{"compound": "non-crystalline InGaZnO₄", "system": "O atom (bonded to 1 In, 2 Ga and 1 Zn; to 1 In, 1 Ga and 1 Zn without the defect; 3.83 Å from the defect) at interstitial H (charge -1; as a hydroxyl; nearest metals Ga at 2.4 Å, Zn at 2.7 Å, In at 2.7 Å, Ga at 2.9 Å and Ga at 3.0 Å)", "method": "HSE06 on r2SCAN geometries", "remark": "such values missed their lab check; a learned potential made the glass; metals trap two of the electrons, and in HSE06 such forms are almost never as stable as charge +1; includes a lasting rearrangement of the glass; the sign means little, as η is near 1", "C_Q (e²qQ/h) of ¹⁷O [MHz]": 1.75}
{"compound": "a-In–Ga–Zn–O with cation ratio In:Ga:Zn = 5:1:6", "system": "O atom (bonded to 4 In; 2.72 Å from the defect) at interstitial H (charge -1; as a hydroxyl; nearest metals Zn at 2.4 Å, In at 2.6 Å, In at 2.8 Å, In at 2.9 Å and In at 3.1 Å)", "method": "r²SCAN", "remark": "such values missed their lab check; a learned potential made the glass; metals trap two of the electrons, and in HSE06 such forms are almost never as stable as charge +1; includes a lasting rearrangement of the glass", "C_Q (e²qQ/h) of ¹⁷O [MHz]": 2.70, "electric-field-gradient (EFG) asymmetry η": 0.84}